First-principles data

- Lu4SnC2Bi in P-6m2: HSEsol lowest optical phonon at the zone centre (negative if imaginary) 39.60 cm⁻¹
- wolframite-type TaScO4, biaxially strained by +0.75% in the (010) plane: DFT-PBEsol volume 11.6 Å³ per atom
- Ti2GeSi3 in Cm: DFT-r2SCAN density 4.839 g/cm³, mean distance to the nearest neighbour 2.648 Å, lattice constant a 9.126 Å, lattice constant b 2.985 Å, lattice constant c 6.868 Å, β of the conventional cell 112.1 °
- tetragonal TlZnCsF4 in I4mm, tetragonal, uniaxial strain ε = +1% along [001]: SevenNet-0 (machine-learned potential) energy relative to the unstrained cell 0.144 meV/atom, uniaxial stress, positive in tension 0.240 GPa